Simulation summary

Calculations on bismuth triselenide (Bi2Se3) (Immm) with LDA (remark: doubtful) yield a density of states within about 0.2 eV of the Fermi level of 0.569 states/eV per atom.
With LDA, we obtain for Si2GeC (P-4m2) (+1.6% axial strain in the [110] direction) a density of states within about 0.2 eV of the Fermi level of 0.203 states/eV per atom, a mean Fermi velocity of 4.950 10⁵ m/s, an energy relative to the unstrained cell of 1.660 meV/atom and a uniaxial stress, positive in tension of 2.349 GPa.
With GGA-PBE, we obtain for AlTa3C2 (P63/mmc) a formation energy of -0.62 eV/atom.
Calculations on VMoSSe3 (P3m1) with GGA-PBEsol yield a computed band gap of 0.00 eV.
With PET-MAD-S 1.6+D3(BJ) (machine-learned potential), we obtain for Hf2ZrBa3O9 (P4/mmm) (+1.5% axial strain in the [001] direction) an energy relative to the unstrained cell of 2.933 meV/atom and a uniaxial stress, positive in tension of 4.225 GPa.
Calculations on Al2InSb3 (P3m1) with GGA-PBE yield a volume of 32.3 Å³/atom.
With HSE06, we obtain for In2CuPS2 (I-4m2) (under an applied pressure of 6 GPa) a computed smallest direct gap of 1.238 eV.
With LAK, we obtain for bismuth thiophosphate (BiPS4) (Cmcm) a hole mass (harmonic mean over directions) of 1.291 m_e.
With GGA-PBEsol, we obtain for Ga3Al3NAs5 (Pm) a shortest distance from Al to its first shell of neighbours of 1.922 Å and a longest distance from Al to its first shell of neighbours of 2.422 Å.
With MACE-MPA-0 (machine-learned potential), we obtain for Nb7TaN8 (Fmm2) a formation energy of -1.09 eV/atom.
Calculations on Bi2ScLiO7 (C2) with SevenNet-0 (machine-learned potential) yield a shear modulus (Hill average) of 28.60 GPa, a Young's modulus (Hill average) of 76.01 GPa, a Poisson's ratio (Hill average) of 0.329, a longitudinal speed of sound in a polycrystal of 4.237 km/s, a transverse speed of sound in a polycrystal of 2.141 km/s and an elastic Debye temperature of 296.0 K.
Calculations on Hf2InAgO6 (P4/mmm) with GGA-PBE (remark: doubtful) yield a density of states within about 0.2 eV of the Fermi level of 0.152 states/eV per atom.